| Compound | Symmetry | System | Method | Result |
|---|---|---|---|---|
| In4O4SSe | Pmmm | -1% biaxial strain parallel to (001) | GGA-PBEsol | length of lattice vector a 3.567 angstrom; lattice parameter b 4.059 angstrom; c-axis lattice parameter 11.86 angstrom; crystal density 6.136 g/cm3; average nearest-neighbor distance 2.244 angstrom; smallest first-neighbour distance of indium 2.145 angstrom |
| GaAlSb2 | P3m1 | - | GGA-PBE | elastic tensor component C44 21.16 GPa |